First-principles data

crystal  case  method  result
tBuNH2 adsorbed on bare Cu(111)  coverage 1.14 per nm², intact  vdW-DF2  length of the shortest adsorbate-to-surface N-Cu bond 2.27 Å
benzotriazole adsorbed on bare Cu2O(111)  coverage 0.81 per nm², intact  r2SCAN+rVV10  length of the shortest adsorbate-to-surface N-Cu bond 1.85 Å; shortest H-bond distance r(H···O), adsorbate N-H donor 1.68 Å; largest Δd(N-H) on adsorption 0.042 Å; largest Δd(C-N) on adsorption -0.011 Å; maximum adsorption-induced N–N bond length change 0.010 Å